{"compound": "MnCuAuZn", "space_group": "F-43m, #216", "method": "r2SCAN", "D(EF) with spin-orbit interaction [per eV per atom]": 0.36}
{"compound": "Cs2CuSb", "space_group": "Cmcm, #63", "method": "HSE06", "theoretical minimum vertical gap between the valence and conduction bands [eV]": 1.98, "theoretical energy gap including spin-orbit interaction [eV]": 1.88, "theoretical direct gap Eg,dir with spin-orbit coupling included [eV]": 1.98}
{"compound": "K2CdAu4S4", "space_group": "Ibam, #72", "method": "r2SCAN", "average Bader charge of K [e]": 0.84, "average Bader charge of Cd [e]": 0.94, "average Bader charge of Au [e]": 0.04, "average Bader charge of S [e]": -0.69}
{"compound": "SrNiCr2O8", "space_group": "R-3", "method": "r2SCAN+U", "valence-band effective DOS at 300 K [per cm³]": 6.8e+20, "energy offset ΔE to the next same-spin valence band [eV]": 0.03, "separation of the valence-band edges of the two spin channels [eV]": 0.39}
{"compound": "LaRhBi2", "space_group": "P4/nmm, #129", "method": "r2SCAN+rVV10", "width of the hyperbolic frequency range [eV]": 0.00, "mean imaginary dielectric constant ε₂ due to interband transitions at wavelengths of 800 to 2500 nm": 36}
{"compound": "Y2Co2Si", "space_group": "C2/c, #15", "method": "r2SCAN", "Co–Co nearest-neighbor distance [Å]": 2.34, "Co–Si nearest-neighbor distance [Å]": 2.44, "Y–Co nearest-neighbor distance [Å]": 2.83}
{"compound": "(H5O2)2(SO4)", "space_group": "P-421c, #114", "method": "r2SCAN+rVV10 shifted to the HSE06 gap", "lowest photon energy with direct absorption coefficient α_dir ≥ 1 μm⁻¹ [eV]": 8.72, "theoretical offset of the absorption onset above the band gap [eV]": 1.20, "lowest photon energy with direct absorption coefficient α_dir ≥ 10 μm⁻¹ [eV]": 9.48, "α at 589 nm (direct transitions only) [per μm]": 0.00, "η_max of an ideal 0.5 μm thick solar cell (direct transitions only) [%]": 0.0}
{"compound": "KBa4Ti5O14F", "space_group": "P4/mmm, #123", "method": "r2SCAN", "m*_DOS (electrons) [m₀]": 1.5, "CB effective density of states at 300 K [per cm³]": 4.7e+19, "ΔE to next CB [eV]": 0.00, "hole effective mass mh* [m₀]": 1.7, "valence-band density-of-states effective mass [m₀]": 2.4, "valence-band effective DOS at 300 K [per cm³]": 9.3e+19}
{"compound": "Na3RaAs2", "space_group": "Immm, #71", "method": "r2SCAN", "r²SCAN bandgap excluding SOC [eV]": 1.14}
{"compound": "Ag3HfF9", "space_group": "Cc, #9", "method": "r2SCAN shifted to the HSE06 gap", "theoretical offset of the absorption onset above the band gap [eV]": 0.01, "lowest photon energy with direct absorption coefficient α_dir ≥ 10 μm⁻¹ [eV]": 1.25, "α at 589 nm (direct transitions only) [per μm]": 21, "η_max of an ideal 0.5 μm thick solar cell (direct transitions only) [%]": 32.8}
{"compound": "RaNiOsO6", "space_group": "P312, #149", "method": "r2SCAN+U", "electric field gradient Vzz at O [×10²¹ V/m²]": 5.03, "asymmetry parameter of the electric field gradient at O": 0.71, "O NQCC (absolute value) [MHz]": 3.11, "highest-frequency O NQR line [MHz]": 0.864}
{"compound": "Mg4NiGa", "space_group": "C2/c, #15", "method": "r2SCAN", "Ni–Ni nearest-neighbor distance [Å]": 2.55, "Mg–Ni nearest-neighbor distance [Å]": 2.56, "Mg–Ga nearest-neighbor distance [Å]": 2.83}